Simulation summary

Ni5Al3 in Cmmm (0.2 at.% excess Al, with the a axis shorter than b) was studied in r²SCAN + transition-state theory with r²SCAN vibrations (remark: this method missed its lab check on diffusion in compounds; a lower path may exist), where its Arrhenius activation energy of the b-axis net-transport diffusion coefficient (not the tracer one) of Ni at 300 °C equals 2.34 eV, its log₁₀ of the b-axis Ni diffusivity for net mass transport (not the tracer diffusivity) in cm²/s at 100 °C equals -34.0, its log₁₀ of the b-axis Ni diffusivity for net mass transport (not the tracer diffusivity) in cm²/s at 300 °C equals -22.9, its log₁₀ of the b-axis Ni diffusivity for net mass transport (not the tracer diffusivity) in cm²/s at 400 °C equals -19.9, its Arrhenius prefactor for net Ni transport diffusivity (not tracer diffusivity) along b equals 0.005 cm²/s and its V$_{a}$ of D_Ni parallel to the b-axis (net-transport diffusivity, not tracer) equals 0.76 atomic volumes.